{"formula": "TlAlPAs", "sg": "P3m1", "xc": "MACE-MPA-0 (machine-learned potential)", "energy of formation [eV per atom]": -0.14}
{"formula": "Zr2Mg3Ge", "sg": "Pmm2", "xc": "GGA-PBEsol", "energy of formation [eV per atom]": -0.11}
{"formula": "Sc4Al3GaO12", "sg": "P-1", "xc": "vdW-DF-C09", "remark": "doubtful: it includes the strain energy of another functional's geometry", "energy of formation [eV per atom]": -3.44}
{"formula": "barium aluminum niobate (Ba2AlNbO6)", "sg": "Fm-3m", "xc": "DFT-LDA", "remark": "doubtful: it includes the strain energy of another functional's geometry", "energy of formation [eV per atom]": -3.35}
{"formula": "Rb2NaInI3Cl", "sg": "Pm", "xc": "r²SCAN", "energy of formation [eV per atom]": -1.53}
{"formula": "SrPt4In", "sg": "F-43m", "xc": "rev-vdW-DF2", "energy of formation [eV per atom]": -0.63}
{"formula": "Rb2Ca2PAs", "sg": "P4mm", "xc": "GGA-PBEsol", "energy of formation [eV per atom]": -0.82}
{"formula": "Hf2V3Ag", "sg": "R-3m", "xc": "MACE-MPA-0 (machine-learned potential)", "energy of formation [eV per atom]": 0.11}
{"formula": "Ge6SSeTe4", "sg": "P3m1", "xc": "rVV10", "energy of formation [eV per atom]": -0.18}
{"formula": "TiNbRu3Al", "sg": "Amm2", "xc": "MACE-MPA-0 (machine-learned potential)", "energy of formation [eV per atom]": -0.64}
{"formula": "Cu2GaAlS4", "sg": "I-42m", "xc": "GGA-PBEsol", "energy of formation [eV per atom]": -0.72}
{"formula": "Ca2AgAl7", "sg": "P4mm", "xc": "DFT-LDA", "energy of formation [eV per atom]": -0.30}
{"formula": "Hf3SnO8", "sg": "P2", "xc": "r2SCAN+D3(BJ)-ATM", "remark": "doubtful: it includes the strain energy of another functional's geometry", "energy of formation [eV per atom]": -3.32}
{"formula": "Cs4CdHgBr2", "sg": "Amm2", "xc": "optB88-vdW", "energy of formation [eV per atom]": -1.13}
{"formula": "Y2AgC", "sg": "R-3m", "xc": "MACE-MPA-0 (machine-learned potential)", "energy of formation [eV per atom]": -0.30}
{"formula": "NbPd5Zn", "sg": "P4/mmm", "xc": "GGA-PBEsol", "energy of formation [eV per atom]": -0.41}
{"formula": "ScIn2YN4", "sg": "R3m", "xc": "GGA-PBEsol", "energy of formation [eV per atom]": -0.91}
{"formula": "GePdNi2Si2", "sg": "P4mm", "xc": "rMS-RPBEl", "energy of formation [eV per atom]": -0.30}
{"formula": "Nb2Pt", "sg": "I4/mcm", "xc": "AM05", "energy of formation [eV per atom]": -0.38}
{"formula": "SrSnS2", "sg": "P4/mmm", "xc": "RPA@r2SCAN", "energy of formation [eV per atom]": -1.51}
{"formula": "CdZn5S4Se2", "sg": "P3m1", "xc": "MACE-MPA-0+D3(BJ) (machine-learned potential)", "energy of formation [eV per atom]": -0.75}
{"formula": "Rb4H4TeS3", "sg": "Cm", "xc": "optB86b-vdW", "remark": "doubtful: it includes the strain energy of another functional's geometry", "energy of formation [eV per atom]": -0.68}
{"formula": "YScAg2Ge2", "sg": "P3m1", "xc": "DFT-LDA", "energy of formation [eV per atom]": -0.66}
{"formula": "Rh6GaSn", "sg": "Cmmm", "xc": "r²SCAN", "energy of formation [eV per atom]": -0.29}
{"formula": "ScMgLa2", "sg": "Pmm2", "xc": "PET-OMat-S (machine-learned potential)", "energy of formation [eV per atom]": 0.05}
{"formula": "CaAg2Ga3", "sg": "P6/mmm", "xc": "r²SCAN", "energy of formation [eV per atom]": -0.27}
{"formula": "GeZr2S3Se3", "sg": "P3m1", "xc": "HSE", "remark": "doubtful: it includes the strain energy of another functional's geometry", "energy of formation [eV per atom]": -1.13}
{"formula": "In5Ga2Sb3As4", "sg": "R3m", "xc": "OFR2", "remark": "doubtful: it includes the strain energy of another functional's geometry", "energy of formation [eV per atom]": -0.23}
{"formula": "HfNi2P2", "sg": "I4/mmm", "xc": "RPA@r2SCAN", "energy of formation [eV per atom]": -0.68}
{"formula": "ScNi2B2", "sg": "C2/c", "xc": "MACE-MPA-0 (machine-learned potential)", "energy of formation [eV per atom]": -0.55}
{"formula": "InAl5As6", "sg": "P3m1", "xc": "GGA-PBEsol", "energy of formation [eV per atom]": -0.38}
{"formula": "chalcopyrite AgGaSe2", "sg": "I-42d", "xc": "PET-OMAD-S (machine-learned potential)", "energy of formation [eV per atom]": -0.41, "experiment": "formation enthalpy -239.4 kJ/mol (298 K, EMF)"}